epsilon-iron monosilicide, Mn at the Fe position, on 1 of 16 sublattice sites by r²SCAN (remark: doubtful: the moment doesn't fit the electron count, so bands are partly filled on this k-mesh) → calculated HOMO-LUMO gap 0.000 eV
ordered Sn0.5Si0.25Ge0.25O2 [Immm, orthorhombic], neutral O vacancy (next to 1 Ge, 1 Si and 1 Sn), 24-atom supercell by GGA-PBE → calculated HOMO-LUMO gap 1.560 eV
S [P3221], Sb substituting for S, 1 in 27 by HSE06@PBE → calculated HOMO-LUMO gap 1.540 eV, total magnetic moment per cell 1 μ_B, maximum site-projected spin moment 0.282 μ_B
In6P5Sb [P1, triclinic] by GGA-PBEsol → calculated HOMO-LUMO gap 0.000 eV
HfSSe [P-3m1, trigonal], neutral S vacancy, 24-atom supercell by HSEsol (remark: doubtful: the moment doesn't fit the electron count, so bands are partly filled on this k-mesh) → calculated HOMO-LUMO gap 0.000 eV, total magnetic moment per cell 1.5 μ_B, maximum site-projected spin moment 0.191 μ_B
4H-germanium [P63/mmc, hexagonal], neutral Li at an interstitial site, 32-atom supercell by GGA-PBE → calculated HOMO-LUMO gap 0.000 eV
ordered In0.5Ga0.375Al0.125N [P3m1, trigonal], Sn at the In position (site 2 of 4), on 1 of 12 sublattice sites by LDA → calculated HOMO-LUMO gap 0.000 eV
ordered Sn0.1Si0.9 [Cm, monoclinic], neutral Si vacancy (site 7 of 9), 30-atom supercell by LDA (remark: doubtful: a label or description may not fit the structure that was computed) → calculated HOMO-LUMO gap 0.000 eV
Si5C3Ge2 [C2, monoclinic], neutral Si vacancy (site 2 of 3), 30-atom supercell by LDA → calculated HOMO-LUMO gap 0.186 eV
2H-tin disulfide [P-3m1, trigonal], Sb at the Sn position, on 1 of 9 sublattice sites by optB88-vdW → calculated HOMO-LUMO gap 0.000 eV
ordered Si0.5Ge0.5 [Pmc21, orthorhombic], neutral Si vacancy (next to 2 Ge and 2 Si), 24-atom supercell by GGA-PBE → calculated HOMO-LUMO gap 0.000 eV
B20 cobalt monosilicide [P213, cubic], Sn at the Si position, on 1 of 16 sublattice sites by r²SCAN → calculated HOMO-LUMO gap 0.000 eV
ordered MoSe0.25Te1.75 [P3m1, trigonal], In at the Mo position (site 4 of 4), on 1 of 12 sublattice sites by LAK → calculated HOMO-LUMO gap 0.000 eV
ordered Sn0.125Si0.375Ge0.5 [Amm2, orthorhombic], with -2% equibiaxial strain applied parallel to (001) by GGA-PBEsol → calculated HOMO-LUMO gap 0.000 eV
Al2CTe [R3m, rhombohedral], Si at the Al position (4-fold site), on 1 of 32 sublattice sites by LDA → calculated HOMO-LUMO gap 0.000 eV
willemite-II silicon nitride, C at the N position, on 1 of 16 sublattice sites by HSE06 → calculated HOMO-LUMO gap 2.424 eV, total magnetic moment per cell 1 μ_B, maximum site-projected spin moment 0.379 μ_B
strontium disilicide (SrSi2) [P4132, cubic], As at the Si position, on 1 of 16 sublattice sites by PBE+D3 → calculated HOMO-LUMO gap 0.000 eV
Mg6SiGe2 [Immm, orthorhombic] by RPBE → calculated HOMO-LUMO gap 0.168 eV
ordered CoGe0.25Si0.75 [R3, rhombohedral], neutral Co vacancy (next to 6 Co, 1 Ge and 6 Si), 32-atom supercell by BLYP → calculated HOMO-LUMO gap 0.000 eV
ordered WS1.25Te0.75 [Pm, monoclinic], neutral S vacancy (site 1 of 5), 24-atom supercell by LDA → calculated HOMO-LUMO gap 0.000 eV
NaMo3Se3 [P63/m, hexagonal], Li at the Na position, on 1 of 4 sublattice sites by LDA → calculated HOMO-LUMO gap 0.000 eV
delafossite silver indium oxide [R-3m, rhombohedral], Zn at the Ag position, on 1 of 7 sublattice sites by GGA-PBEsol → calculated HOMO-LUMO gap 0.000 eV
Ba2PbTiO6 [P4mm, tetragonal], neutral Ti vacancy, 40-atom supercell by HSE06 → calculated HOMO-LUMO gap 0.000 eV, total magnetic moment per cell 4 μ_B, maximum site-projected spin moment 0.882 μ_B
In2AlSb2As [P3m1, trigonal], neutral As-on-In antisite defect (next to 4 Sb), 24-atom supercell by SCAN → calculated HOMO-LUMO gap 0.000 eV